DFT results

[r2SCAN+rVV10] NpErBa2S6 (P2_1/c): ΔE_f = -2.17 eV per atom
[r2SCAN meta-GGA] NbPdB (Cmcm): ΔE_f = -0.65 eV per atom
[r2SCAN+rVV10] CaHPO3·H2O (P2_1/c): ΔE_f = -2.03 eV per atom
[r2SCAN meta-GGA] Al3Pt3Pd2 (Immm): ΔE_f = -0.87 eV per atom
[r2SCAN meta-GGA] Ba2CuIn7 (P-4m2): ΔE_f = -0.42 eV per atom
[r2SCAN meta-GGA] CuCoZrSc (F-43m): ΔE_f = -0.24 eV per atom
[r2SCAN meta-GGA] tetragonal Cu2S: ΔE_f = -0.20 eV per atom; vs expt.: Cu2S (phase not stated): formation enthalpy -79.5 kJ/mol, or -0.275 eV/atom
[r2SCAN meta-GGA] SnZn2Tl3F9 (P-3m1): ΔE_f = -2.26 eV per atom
[r2SCAN meta-GGA] ZnAu2NiSc4 (R-3m): ΔE_f = -0.63 eV per atom
[r2SCAN meta-GGA] Y2RaSi2O7F2 (P-1): ΔE_f = -3.64 eV per atom
[r2SCAN+rVV10] C7H4O6Ru (P21/c): ΔE_f = -0.59 eV per atom
[r2SCAN meta-GGA] Sn2Pd3Ba (P6mm): ΔE_f = -0.66 eV per atom